Calculated properties

We ran AMSET without the carriers' screening of phonons (r2SCAN's bands fitted to HSE06's, with spin-orbit coupling) on CuIn5Se4S4 (space group P-42m) and found that its POP share of the total electron scattering rate at 600 K (pure crystal) is 97 %, its thermoelectric power factor (PF) anisotropy ratio, best/worst axis, with electron doping optimised for the best axis (AMSET, T = 600 K) is 1.1, its AMSET power factor at 600 K and optimal electron doping along the most favourable axis is 4.2 μW/(cm K²), its electron conductivity σ_n at 600 K (10¹⁹ electrons/cm³, AMSET) is 110 S/cm and its μ_e (n = 10¹⁹ cm⁻³, 600 K, AMSET) is 69 cm²/(V s).
We ran AMSET without the carriers' screening of phonons (r2SCAN's bands fitted to HSE06's, with spin-orbit coupling) on Pb2Sb2Te4S (space group P-3m1) and found that its POP share of the total electron scattering rate at 600 K (pure crystal) is 91 %, its thermoelectric power factor (PF) anisotropy ratio, best/worst axis, with electron doping optimised for the best axis (AMSET, T = 600 K) is 1.1, its AMSET power factor at 600 K and optimal electron doping along the most favourable axis is 40.5 μW/(cm K²), its electron conductivity σ_n at 600 K (10¹⁹ electrons/cm³, AMSET) is 183 S/cm and its μ_e (n = 10¹⁹ cm⁻³, 600 K, AMSET) is 111 cm²/(V s).